First-principles data

hybrid DFT (HSE06) run on Be3ZnO4(100) surface (I-42m), film 10.0 angstroms in thickness finished: calculated minimum vertical band gap = 1.989 eV
hybrid DFT (HSE06) run on SnGe2(001) surface (I4_1/amd), d_slab = 4.5 Å, hydrogen termination finished: calculated minimum vertical band gap = 3.112 eV
HISS+SOC run on ScBi3Se6(010) surface (P2_1/m), film 6.0 angstroms in thickness finished: calculated minimum vertical band gap = 1.341 eV
TASK run on Al5P2As2Sb (R3m) finished: calculated minimum vertical band gap = 2.098 eV
DFT (r2SCAN) run on Sr3In2As4 (C2/m) finished: calculated minimum vertical band gap = 0.752 eV
r2SCAN+D3(BJ)-ATM run on Cs2SnCl2At2(100) surface (I4/mmm), film 13.9 angstroms in thickness finished: calculated minimum vertical band gap = 1.950 eV
HSEsol run on chalcopyrite zinc germanium nitride(110) surface, film 8.0 angstroms in thickness finished: calculated minimum vertical band gap = 2.647 eV; vs expt.: ZnGeN2 (Pna21): band gap 3.4 eV (vapor-liquid-solid grown, photoluminescence)
DFT (LDA) run on KTlO2 (R-3m), (11-20) surface, 3.4 Å film finished: calculated minimum vertical band gap = 1.884 eV
HSE12s+SOC run on Sr2HfS4(100) surface (Pbam), film 10.9 angstroms in thickness finished: calculated minimum vertical band gap = 2.326 eV
hybrid DFT (HSE06) run on Ca4BiTe2I (I4/mmm) finished: calculated minimum vertical band gap = 1.743 eV
HSE12 run on zinc bromide (ZnBr2) (I-42d), (110) surface plane, film 10.2 angstroms in thickness finished: calculated minimum vertical band gap = 4.837 eV
DFT (r2SCAN) run on Zr2N2O (C2/m) finished: calculated minimum vertical band gap = 2.322 eV
BLYP run on CuIrS2 (C2/m), (100) surface, 11.7 Å film finished: calculated minimum vertical band gap = 0.621 eV
HSE12s run on CdZn3S3Te(010) surface (Cm), film 7.9 angstroms in thickness finished: calculated minimum vertical band gap = 2.976 eV
hybrid DFT (HSE06) run on LaBiO4(001) surface (C2/c), film 6.2 angstroms in thickness finished: calculated minimum vertical band gap = 2.516 eV
DFT (r2SCAN) run on Pb4S3Se(100) surface (Pmmn), film 8.4 angstroms in thickness finished: calculated minimum vertical band gap = 1.637 eV